DFT results

## HfO2(001) (monoclinic, hydroxylated, bridging OH at 7.6 nm⁻²), surface Hf atom (bonded to 6 O, and to N of the adsorbate; 0.9 Å below the adsorbate-free surface's top heavy atom) beside the adsorbed product of the step O-H* + O-Hf(C5H5)(NMe2)2* → (O)2Hf(C5H5)(NMe2)* + HNMe2 (earlier: HfCp(NMe2)3 binds at O-H and loses NMe2 as HNMe2), areal coverage of 0.95 per square nanometer
HSE06 ΔSCF on r2SCAN+rVV10 geometries results
remark: its lab check passed, but had no case like this; its calibration, in a metal, may not carry over; the product may have lower forms; less sure for a transition metal in a compound
BE(Hf 4f7/2) relative to E_vac of the surface prior to adsorption (single-line experimental calibration): 21.34 eV